First-principles data

crystal; space group; method; red-green coordinate a* minus yellow-blue coordinate b*
Li2BaY4Te6; R3m; r²SCAN; 29